Simulation summary

According to r²SCAN, Sr2PtAlO6 in P-1 has a states at Fermi level with spin-orbit coupling of 0.33 per eV per atom.